First-principles data

Calculations on the orthorhombic MgSn2Sb2 (100) surface (Cmc21) (9.5 Å film) with DFT-PBEsol yield a density of states within about 0.2 eV of the Fermi level of 0.373 states/eV per atom. With DFT (LDA), we obtain for trigonal Zr2O (P-3m1) a density of states within about 0.2 eV of the Fermi level of 0.341 states/eV per atom and a mean Fermi velocity of 4.612 10⁵ m/s. Calculations on a (110) film of CrMnIrSi (about 8 Å thick, with Nb for the outermost Cr) with DFT-PBEsol (remark: doubtful) yield a density of states within about 0.2 eV of the Fermi level of 0.765 states/eV per atom, a spin polarisation near the Fermi level of 7.91 % and a largest spin moment on one atom of 2.801 μB. Calculations on the rhombohedral Ir3Al4 (0001) surface (R-3m) (20.2 Å film) with DFT (LDA) yield a density of states within about 0.2 eV of the Fermi level of 0.438 states/eV per atom. With DFT-r2SCAN, we obtain for the tetragonal PtCu8 (001) surface (I4/mmm) (7.3 Å film) (remark: doubtful) a density of states within about 0.2 eV of the Fermi level of 0.338 states/eV per atom. With DFT (LDA), we obtain for tetragonal RuPtNi2 (I-4m2) a density of states within about 0.2 eV of the Fermi level of 1.362 states/eV per atom and a mean Fermi velocity of 2.557 10⁵ m/s. With DFT-HSE06, we obtain for tetragonal CaCo2Sb2 (I4/mmm) a density of states within about 0.2 eV of the Fermi level of 0.377 states/eV per atom, a spin polarisation near the Fermi level of -50.07 % and a largest spin moment on one atom of 1.701 μB. With BEEF-vdW, we obtain for the orthorhombic Co2PtNi4 (100) surface (Imm2) (3.8 Å film) a density of states within about 0.2 eV of the Fermi level of 1.375 states/eV per atom, a spin polarisation near the Fermi level of -74.82 % and a largest spin moment on one atom of 1.944 μB. Calculations on the (100) surface of Ag2In3 (C2/m) (9.0 Å film) with optB88-vdW yield a density of states within about 0.2 eV of the Fermi level of 0.481 states/eV per atom. Calculations on the tetragonal Fe3Ni4Ga (100) surface (I4/mmm) (8.8 Å film) with DFT-r2SCAN yield a density of states within about 0.2 eV of the Fermi level of 0.654 states/eV per atom, a spin polarisation near the Fermi level of -46.67 % and a largest spin moment on one atom of 3.209 μB. With DFT-HSE06, we obtain for the hexagonal MgSc2N (11-20) surface (P63/mmc) (8.0 Å film) a density of states within about 0.2 eV of the Fermi level of 0.741 states/eV per atom. With mBEEF, we obtain for the orthorhombic MnFeGe (010) surface (Pmmn) (5.7 Å film) a density of states within about 0.2 eV of the Fermi level of 0.548 states/eV per atom, a spin polarisation near the Fermi level of -22.59 % and a largest spin moment on one atom of 4.041 μB. Calculations on the rhombohedral La2PtPd (11-20) surface (R-3m) (4.2 Å film) with DFT-PBEsol yield a density of states within about 0.2 eV of the Fermi level of 0.941 states/eV per atom. With HISS, we obtain for YZr2Ga (Cmcm) a density of states within about 0.2 eV of the Fermi level of 0.753 states/eV per atom. Calculations on the rhombohedral VMo4 (0001) surface (R-3m) (8.9 Å film) with mBEEF yield a density of states within about 0.2 eV of the Fermi level of 0.909 states/eV per atom. Calculations on a (100) thin film of BaPt2Zn4 (about 8 Å thick (on the ordered crystal's own axes), with Cd for the outermost Zn) with HSEsol yield a density of states within about 0.2 eV of the Fermi level of 0.301 states/eV per atom.